First-principles data

Formula  Case  Theory  Remark  Impurity segregation energy from the most stable site in the ruthenium bulk (negative if the impurity is bound) [eV]
interstitially dissolved O at the 53° asymmetric (12 -10 -2 3)/(-4 -6 10 13) grain boundary of hcp Ru  site at rank 153 of 161 in descending stability according to a machine-learned interatomic potential, solute atoms per area 0.77 nm⁻²  RPBE  not checked against measurements  0.42